Calculations on a (331)-oriented surface of full-Heusler GaNbNi2 (nonmagnetic calculation) with r²SCAN yield a work function of 4.7 eV.
With r²SCAN, we obtain for a (103)-oriented surface of tetragonal Cu2Ga7Rh in P4/mnc a work function of 4.5 eV.
With r²SCAN, we obtain for a (10-3)-oriented surface of triclinic Hg4In3 in P-1 a work function of 4.0 eV.
Calculations on a (041)-oriented surface of orthorhombic Cu4Si2Y in Cmmm with r²SCAN yield a work function of 4.2 eV.
Calculations on a (10-14)-oriented surface of trigonal OScTi in P-3m1 with r²SCAN yield a work function of 3.3 eV.
With r²SCAN, we obtain for a (112)-oriented surface of monoclinic Mg2PtSi2 in C2/m a work function of 4.3 eV.
Calculations on the (0001) surface of Y2Zr2N3 in R-3m with GGA-PBEsol yield a work function of 4.0 eV.
With r²SCAN, we obtain for a (211)-oriented surface of orthorhombic CrNbV in Imma a work function of 4.0 eV.
Calculations on the (111) surface of W3B2 in Cmmm with r²SCAN yield a work function of 4.9 eV.
With r²SCAN, we obtain for a (110)-oriented surface of tetragonal FeZn in P4/mmm a work function of 4.4 eV.
With r²SCAN, we obtain for a (103)-oriented surface of orthorhombic GeSc3Se2 in Immm a work function of 3.4 eV.
With r2SCAN+rVV10, we obtain for a (001)-oriented surface of monoclinic GeSc5Te5 in C2/m a work function of 4.5 eV.
Calculations on a (111)-oriented surface of tetragonal Ru5Sc4Ta in P4/mmm with r²SCAN yield a work function of 4.0 eV.
With r²SCAN, we obtain for a (130)-oriented surface of orthorhombic Hf2IrNZr in Cmcm a work function of 4.0 eV.
Calculations on a (111)-oriented surface of orthorhombic Co2P with r²SCAN yield a work function of 4.7 eV.
Calculations on a (130)-oriented surface of orthorhombic AlCZr3 in Cmcm with r²SCAN yield a work function of 3.8 eV.
Calculations on a (20-25)-oriented surface of rhombohedral Mo2Nb3Ta2 in R-3m with r²SCAN yield a work function of 3.9 eV.
With r2SCAN+rVV10, we obtain for a (001)-oriented surface of tetragonal CoMg2Sc2 in I4/mmm a work function of 3.2 eV.
Calculations on a (010)-oriented surface of orthorhombic AlCoFe2 in Immm with r²SCAN yield a work function of 4.9 eV.
Calculations on a (11-22)-oriented surface of hexagonal SiSn3Zr5 in P6_3/mcm with r2SCAN+rVV10 yield a work function of 4.1 eV.
As measured, Fe (Im-3m) has a work function of 4.63 eV (approximate, surface-state dependent, photoelectric effect). With r2SCAN+rVV10, we obtain for a (310)-oriented surface of bcc Fe in Im-3m a work function of 4.1 eV.
Calculations on the (02-21) surface of In2Te in P-3m1 with r²SCAN yield a work function of 3.8 eV.
With r²SCAN, we obtain for the (131) surface of YInSn2 in Cmmm a work function of 4.0 eV.
Calculations on a (011)-oriented surface of orthorhombic Co5FeMn6 in Immm with r²SCAN yield a work function of 3.9 eV.